First-principles data

CrI3 (R-3) / rVV10 / mean atomic volume 34 Å³ per atom
La3Sb (Pm-3m, No. 221), (311)-oriented surface, t_film = 8.9 Å / r2SCAN / E_surf 0.8 J m⁻²
PtIrGe2 (P21/m, No. 11), (010)-oriented surface, t_film = 3.7 Å / HSE06 / electron work function 4.8 eV
Ni4Mn2PtFe (Amm2, No. 38) / PBEsol / mean atomic volume 12 Å³ per atom
CaZrF6 (Cmme), neutral Ca vacancy, 32-atom cell / WC / total spin magnetic moment of the cell 2 μB / maximum local spin moment 0.446 μB
AgS2 (Fmmm, No. 69), sheet, 1-layer / LDA / EA 5.1 eV
La6AuAg (C2/m), Cu substituting for Ag, 1 in 4 / PBEsol / energy of substitution 0.2 eV
AgAu2 (Cmcm, No. 63), neutral Ag_i, 36-atom supercell / HSE12 (remark: doubtful) / DOS near E_F (about ±0.4 eV) 0.214 states/eV per atom